Crystal; Symmetry; Case; Functional; Remark; Result
Mg4PdBi(001) surface; C2/c, No. 15; 7.9 Å thick film; r2SCAN+SOC; -; near-Fermi-level density of states (DOS, window half-width ≈ 0.2 eV) 0.352 states/eV per atom
SrRh2Sn2(100) surface; P4/nmm, No. 129; 4.5 Å thick film; optPBE-vdW; -; near-Fermi-level density of states (DOS, window half-width ≈ 0.2 eV) 0.513 states/eV per atom
Zr4Zn2S(100) surface; C2/m, No. 12; 8.9 Å thick film; HSE06 hybrid DFT; -; near-Fermi-level density of states (DOS, window half-width ≈ 0.2 eV) 0.817 states/eV per atom
Ti3Mo2Al; P4/mmm; (110) surface, 9.1 Å film; HSE06 hybrid DFT; -; near-Fermi-level density of states (DOS, window half-width ≈ 0.2 eV) 0.766 states/eV per atom
Hf3Rh2NiGa3(10-10) surface; P-62m, No. 189; 6.1 Å thick film; r2SCAN+rVV10; doubtful; near-Fermi-level density of states (DOS, window half-width ≈ 0.2 eV) 0.839 states/eV per atom
RuRhPtAl3; Amm2, No. 38; -; DFT-LDA; -; near-Fermi-level density of states (DOS, window half-width ≈ 0.2 eV) 0.223 states/eV per atom
Ti3Co2Cu(110) surface; P4/mmm, No. 123; 8.3 Å thick film; optB86b-vdW; -; "near-Fermi-level density of states (DOS, window half-width ≈ 0.2 eV) 1.137 states/eV per atom; highest spin moment of any atom 0.000 Bohr magnetons"
NbRuNiAl(110) surface; F-43m, No. 216; 4.3 Å thick film; SG4; -; near-Fermi-level density of states (DOS, window half-width ≈ 0.2 eV) 1.059 states/eV per atom
Fe2CoNi3; P-3m1; (11-20) surface, 4.9 Å film; HSEsol; doubtful: the cells may be in different spin or electronic states, so their differences needn't come from the stated change; "near-Fermi-level density of states (DOS, window half-width ≈ 0.2 eV) 0.255 states/eV per atom; spin polarization near the Fermi level 25.32 %; highest spin moment of any atom 3.342 Bohr magnetons"
Co2NiAl3; P3m1, No. 156; -; DFT (PBEsol); -; "near-Fermi-level density of states (DOS, window half-width ≈ 0.2 eV) 0.720 states/eV per atom; spin polarization near the Fermi level -46.47 %; Voigt–Reuss–Hill shear modulus 64.18 GPa; E_Hill 168.0 GPa; C11 227.2 GPa; C12 108.3 GPa"
ScSb(11-20) surface; P6_3/mmc, No. 194; 10.2 Å thick film; DFT (PBEsol); doubtful; near-Fermi-level density of states (DOS, window half-width ≈ 0.2 eV) 0.399 states/eV per atom
Y2SiSe; R-3m, No. 166; -; mBEEF; -; near-Fermi-level density of states (DOS, window half-width ≈ 0.2 eV) 0.138 states/eV per atom
Hf2ZrTaSe8; Pm; sheet, 1 layer; vdW-DF-cx; -; near-Fermi-level density of states (DOS, window half-width ≈ 0.2 eV) 0.317 states/eV per atom
Sr4Mg5La(110) surface; P4/mmm, No. 123; 11.5 Å thick film; vdW-DF; -; near-Fermi-level density of states (DOS, window half-width ≈ 0.2 eV) 0.959 states/eV per atom
Ba8AuIn2(110) surface; C2/m, No. 12; 11.2 Å thick film; HSE12s; -; near-Fermi-level density of states (DOS, window half-width ≈ 0.2 eV) 1.040 states/eV per atom
NbRu2RhAl2(110) surface; P4mm, No. 99; 8.6 Å thick film; r2SCAN+SOC; -; near-Fermi-level density of states (DOS, window half-width ≈ 0.2 eV) 0.547 states/eV per atom
Sc2InS; R3m; (11-20) surface, 3.5 Å film; rev-vdW-DF2; -; near-Fermi-level density of states (DOS, window half-width ≈ 0.2 eV) 1.150 states/eV per atom
TaAu2Cu(110) surface; P4/mmm, No. 123; 6.2 Å thick film; r2SCAN meta-GGA; -; near-Fermi-level density of states (DOS, window half-width ≈ 0.2 eV) 0.539 states/eV per atom
Hf3Au5(110) surface; P4/mmm, No. 123; 12.4 Å thick film; r2SCAN meta-GGA; -; near-Fermi-level density of states (DOS, window half-width ≈ 0.2 eV) 0.503 states/eV per atom
PdTl2(101) surface; I4/mcm, No. 140; 10.9 Å thick film; HSE06 hybrid DFT; doubtful; near-Fermi-level density of states (DOS, window half-width ≈ 0.2 eV) 0.392 states/eV per atom
HfBiTe; R-3m, No. 166; -; rev-vdW-DF2; -; near-Fermi-level density of states (DOS, window half-width ≈ 0.2 eV) 0.457 states/eV per atom
Cu2VS4; P-42m; -; r2SCAN meta-GGA; -; near-Fermi-level density of states (DOS, window half-width ≈ 0.2 eV) 0.772 states/eV per atom
CaMg6Zn6; P6/mmm; (10-11) surface, 8.4 Å film; DFT (PBEsol); doubtful; near-Fermi-level density of states (DOS, window half-width ≈ 0.2 eV) 0.417 states/eV per atom
Mg2Sc2Ag3; R-3m, No. 166; -; DFT (PBEsol); -; near-Fermi-level density of states (DOS, window half-width ≈ 0.2 eV) 0.550 states/eV per atom
Au3Cu(100) surface; I4/mmm, No. 139; 4.0 Å thick film; HSE06 hybrid DFT; -; near-Fermi-level density of states (DOS, window half-width ≈ 0.2 eV) 0.279 states/eV per atom
IrPtNi3Al5; P4mm; (110) surface, 8.2 Å film; r2SCAN meta-GGA; -; near-Fermi-level density of states (DOS, window half-width ≈ 0.2 eV) 0.436 states/eV per atom
rock-salt AmP(110) surface; -; 10.0 Å thick film; HSEsol; -; "near-Fermi-level density of states (DOS, window half-width ≈ 0.2 eV) 0.299 states/eV per atom; spin polarization near the Fermi level 90.18 %; highest spin moment of any atom 5.948 Bohr magnetons"
Te(311) surface; Pm-3m, No. 221; 9.5 Å thick film; HSE06 hybrid DFT; doubtful; near-Fermi-level density of states (DOS, window half-width ≈ 0.2 eV) 0.325 states/eV per atom
Hf3TaRh2; P4/mmm, No. 123; -; r2SCAN+SOC; -; near-Fermi-level density of states (DOS, window half-width ≈ 0.2 eV) 0.616 states/eV per atom
LaUAs2; P4/mmm, No. 123; -; MGGAC; -; "near-Fermi-level density of states (DOS, window half-width ≈ 0.2 eV) 0.676 states/eV per atom; average vF 2.326 10⁵ m/s; spin polarization near the Fermi level 71.54 %; highest spin moment of any atom 2.486 Bohr magnetons"
MgYAl; -; (10-10) thin film, approx. thickness 9 Å, Lu instead of the outermost Y; mBEEF; -; near-Fermi-level density of states (DOS, window half-width ≈ 0.2 eV) 1.046 states/eV per atom
CaMgIn(100) surface; Pnma, No. 62; 7.7 Å thick film; SCAN+rVV10; -; near-Fermi-level density of states (DOS, window half-width ≈ 0.2 eV) 0.574 states/eV per atom